Simulation summary

With ωB97X-D3(BJ), we obtain for gaseous Sn(OtBu)⁻ (triplet, anion of: (tert-butoxo)tin) a q_Hirshfeld(Sn) of -0.48 e, a total Hirshfeld charge of the OC(CH₃)₃ fragment of -0.52 e, a Hirshfeld ρs(Sn) of 1.80 and a Hirshfeld spin population on the tert-butoxide ligand of 0.20. Calculations on gaseous SnCl3(NEt2)⁺ (doublet, cation of: trichloro(diethylamido)tin) with ωB97X-D3(BJ) (remark: the ion is at best metastable) yield a q_Hirshfeld(Sn) of 0.64 e, a Hirshfeld charge per Cl atom of -0.07 e, a stockholder (Hirshfeld) charge of the diethylamido ligand of 0.57 e, a Hirshfeld ρs(Sn) of 0.03, a Hirshfeld spin on each Cl of 0.00 and a Hirshfeld spin on the diethylamide ligand of 0.97. Calculations on gaseous SnMe3(CF3)⁻ (doublet, anion of: trimethyl(trifluoromethyl)tin) with ωB97X-D3(BJ) (remark: the ion is at best metastable) yield a q_Hirshfeld(Sn) of 0.22 e, a least positive Hirshfeld group charge among the methyl ligands of -0.28 e, a most positive Hirshfeld charge of an individual coordinated methyl group of -0.24 e, a net Hirshfeld charge on the CF3 ligand of -0.45 e, a Hirshfeld ρs(Sn) of 0.53 and a lowest integrated Hirshfeld spin density on a single CH3 ligand of 0.01. Calculations on gaseous Sn(vinyl)⁻ (triplet, anion of: vinyltin) with ωB97X-D3(BJ) yield a q_Hirshfeld(Sn) of -0.56 e, a Hirshfeld charge on the vinyl group of -0.44 e, a Hirshfeld ρs(Sn) of 1.78 and a Hirshfeld α − β electron population of the CH=CH₂ ligand of 0.22. Calculations on gaseous SnOI⁺ (singlet, rearranged, cation of: iodooxotin) with ωB97X-D3(BJ) yield a q_Hirshfeld(Sn) of 0.91 e, a q_Hirshfeld(O) of -0.30 e and a q_Hirshfeld(I) of 0.39 e. With ωB97X-D3(BJ), we obtain for gaseous SnH2(OH2) (name: aquadihydridotin) a q_Hirshfeld(Sn) of 0.13 e, a q_Hirshfeld of each terminal H on the central Sn of -0.16 e and a Hirshfeld charge on the aqua ligand of 0.19 e. Calculations on gaseous Sn(CH2tBu)Cl3⁺ (doublet, cation of: trichloro(neopentyl)tin) with ωB97X-D3(BJ) (remark: the ion is at best metastable) yield a q_Hirshfeld(Sn) of 0.63 e, a Hirshfeld charge on the neopentyl ligand of 0.52 e, a Hirshfeld charge per Cl atom of -0.06 e, a Hirshfeld ρs(Sn) of 0.15, a Hirshfeld spin population on the neopentyl ligand of 0.64 and a Hirshfeld spin on each Cl of 0.06. Calculations on gaseous SnH2(AsH3)⁺ (doublet, cation of: (arsine)dihydridotin) with ωB97X-D3(BJ) yield a q_Hirshfeld(Sn) of 0.51 e, a q_Hirshfeld of each terminal H on the central Sn of -0.02 e, a Hirshfeld charge on the arsine ligand of 0.53 e, a Hirshfeld ρs(Sn) of 0.76, a Hirshfeld spin on each terminal H bound directly to the central Sn of 0.08 and a Hirshfeld spin population on the arsine ligand of 0.08. With ωB97X-D3(BJ), we obtain for gaseous SnMe⁻ (triplet, anion of: methyltin) a q_Hirshfeld(Sn) of -0.64 e, a methyl ligand Hirshfeld charge q(Me) of -0.36 e, a Hirshfeld ρs(Sn) of 1.86 and a Hirshfeld-partitioned spin population of the methyl fragment of 0.14. With ωB97X-D3(BJ), we obtain for gaseous SnCl2(NMe2)⁺ (singlet, cation of: dichloro(dimethylamido)tin) a q_Hirshfeld(Sn) of 0.84 e, a Hirshfeld charge per Cl atom of -0.01 e and a net Hirshfeld charge on the dimethylamide ligand of 0.16 e. With ωB97X-D3(BJ), we obtain for gaseous SnEt3⁻ (singlet, anion of: triethyltin) a q_Hirshfeld(Sn) of -0.04 e and a Hirshfeld partial charge of each Et group of -0.32 e. With ωB97X-D3(BJ), we obtain for gaseous SnMe3(NMe2)⁻ (doublet, anion of: (dimethylamido)trimethyltin) (remark: the ion is at best metastable) a q_Hirshfeld(Sn) of 0.26 e, a least positive Hirshfeld group charge among the methyl ligands of -0.31 e, a most positive Hirshfeld charge of an individual coordinated methyl group of -0.26 e, a net Hirshfeld charge on the dimethylamide ligand of -0.44 e, a Hirshfeld ρs(Sn) of 0.49 and a lowest integrated Hirshfeld spin density on a single CH3 ligand of 0.01. Calculations on gaseous SnH2(PH3)⁻ (doublet, in loosely held pieces, anion of: dihydrido(phosphine)tin) with ωB97X-D3(BJ) yield a q_Hirshfeld(Sn) of -0.53 e and a Hirshfeld ρs(Sn) of 0.92. Calculations on gaseous Sn(OH)⁻ (triplet, anion of: hydroxotin) with ωB97X-D3(BJ) yield a q_Hirshfeld(Sn) of -0.60 e, a sum of Hirshfeld atomic charges over the OH ligand of -0.40 e, a Hirshfeld ρs(Sn) of 1.89 and a Hirshfeld spin on the coordinated OH group of 0.11. With ωB97X-D3(BJ), we obtain for gaseous SnH2(vinyl)⁻ (singlet, anion of: dihydrido(vinyl)tin) a q_Hirshfeld(Sn) of -0.23 e, a q_Hirshfeld of each terminal H on the central Sn of -0.19 e and a Hirshfeld charge on the vinyl group of -0.38 e. Calculations on gaseous SnH2(PH3)⁺ (doublet, cation of: dihydrido(phosphine)tin) with ωB97X-D3(BJ) yield a q_Hirshfeld(Sn) of 0.52 e, a q_Hirshfeld of each terminal H on the central Sn of -0.02 e, a phosphine Hirshfeld charge of 0.52 e, a Hirshfeld ρs(Sn) of 0.76, a Hirshfeld spin on each terminal H bound directly to the central Sn of 0.08 and a Hirshfeld spin population of the coordinated phosphine of 0.09.